Formula, Method, Shortest Si–Ta bond length between adsorbate and surface [Å], Shortest I–Ta bond length between adsorbate and surface [Å], C–H bond distance in the adsorbate [Å], C–Si bond distance in the adsorbate [Å], Longest intra-adsorbate Si-I bond length [Å]
"SiI2CH3 adsorbate on TaSi2(10-12), Si-terminated", rev-vdW-DF2, 2.58, 3.14, 1.10, 1.89, 2.69